Simulation summary

optB88-vdW gives Ti2Pd2Cu2InAl (P-4m2) (remark: doubtful: it includes the strain energy of another functional's geometry) a formation energy per atom of -0.45 eV per atom.